Calculated properties

* Na-doped SnSe (10^18.35 cm⁻³) grown at 330 °C with an anion share of 1: VASP (PBEsol with hybrid band edges) log10 of the holes per cm³ 18.45, log10 of the solubility per cm³ 19.54, supersaturation -0.284 eV
* Lu5Pd4 (I4/mmm): r2SCAN volume 21.2 Å³ per atom
* tetragonal perovskite RbTaO3 (P4mm): r2SCAN theoretical band gap 2.57 eV
* KNaMoO4 (Cmcm): r2SCAN density 3.14 g/cm³, energy above competing phases 32 meV/atom, cohesive energy 4.93 eV/atom
* Cd1 F7 K1 Zr1 (#63), element: F, temperature: 800, vacancies: 0: PET-MAD, by classical dynamics (remark: an upper limit) log10 of F's tracer diffusion coefficient (or its upper limit) at 800 K in the perfect crystal, in dynamics under a universal potential -6.25 cm²/s, log10 of F's ionic conductivity (or its upper limit) at 800 K in the perfect crystal, in dynamics under a universal potential -1.64 S/cm
* Ga2 O4 Zn1 (#160): evGW0 theoretical band gap 4.76 eV
* Ce1 Sb1 Zr2 (#63): r2SCAN+rVV10 volume 26.6 Å³ per atom
* β-Ca₃N₂: r2SCAN density 2.72 g/cm³, energy above competing phases 17 meV/atom, cohesive energy 4.10 eV/atom; vs measured: Ca3N2 (α, Ia-3): density 2.67 g/cm³ (X-ray)